Q: What does HSE06 on r2SCAN geometries give for an O atom (bonded to 1 In, 1 Ga and 2 Zn; 2.54 Å from the defect) at interstitial H (charge -1; as H on metal; nearest metals Ga at 1.6 Å, Ga at 2.3 Å, Zn at 2.6 Å, Zn at 3.1 Å and Zn at 3.3 Å) in amorphous In-Ga-Zn-O (In:Ga:Zn = 1:3:6) (remark: such values missed their lab check; a learned potential made the glass; usually not the lowest form at this charge; the sign means little, as η is near 1)?
A: The ¹⁷O quadrupole coupling C_Q (eQV_zz/h) is -2.22 MHz.

Q: What does r2SCAN+rVV10 give for Mo-site Pt in 2H-moly disulfide (P6_3/mmc, hexagonal) (remark: this charge state isn't settled)?
A: The Q_Bader(Pt), q = 0 is 0.21 e.

Q: What does r2SCAN give for an O atom (neighbours Zn at 1.92 Å (which has 4 O), In at 2.23 Å (6 O), In at 2.24 Å (5 O), In at 2.38 Å (6 O)) in amorphous In-Zn oxide (In:Zn = 1:3) (defect-free, quenched sample 2) (remark: not checked against measurements; a learned potential made the glass)?
A: The ΔE_B(O 1s, initial state) with respect to the pristine-film O average is 0.05 eV.

Q: What does ωB97M-V//ωB97X-D3(BJ) give for the reaction BH3(NH3)⁺(g) → BH3⁺(g) + NH3(g) (remark: not checked against measurements)?
A: The reaction energy for dissociation at 0 K is 3.87 eV.

Task: estimate the r2SCAN with semicore states result for an In atom (bonded to 6 O at 2.10 to 2.47 Å) in amorphous In-Ga-Zn-O (In:Ga:Zn = 1:3:2) (melt-quench model no. 1, without defects) (remark: such values missed their lab check, which had only other elements; a learned potential made the glass; the sign means little, as η is near 1).
Answer: QCC C_Q for In-115 211 MHz

Task: estimate the rev-vdW-DF2//r2SCAN+rVV10 result for the etch reaction MgF2(s) + 2 H2(g) → MgH2(g) + 2 HF(g) of periodic bulk crystal of MgF2 (P42/mnm) (remark: only r2SCAN+rVV10 has a lab check's verdict).
Answer: overall reaction energy per removed atom 7.18 eV

Q: What does RPBE//r2SCAN+rVV10 give for the reaction HBr(g) → HBr(surface, split or whole) on initially bare InP(110), after adsorbing 6.1 HBr per nm² (1.47 nm² cell) (remark: r2SCAN+rVV10 missed its lab check on metals; a rebuilt layer, which a real surface needn't reach)?
A: The mean differential reaction energy over the range from zero to this coverage is -0.92 eV and the mean differential reaction energy over the coverage step from 4.1 per nm² to this coverage is -0.23 eV.

Task: estimate the r2SCAN result for bcc Mo bicrystal with an asymmetric Σ17 61.9° boundary, (1 -5 5)/(-7 -1 1), containing interstitial C (MLFF-screened site, rank 3 out of 64 counting from the most stable, areal solute concentration 0.71 atoms/nm²).
Answer: nearest-neighbor C-Mo distance (shortest) 2.19 angstrom, net Bader charge of the C solute atom -1.47 e and V_Vor of solute C 10.5 Å^3